{"compound": "Au6GaBi", "space_group": "Pmm2", "method": "MS0", "density of states within about 0.2 eV of the Fermi level [states/eV per atom]": 0.294}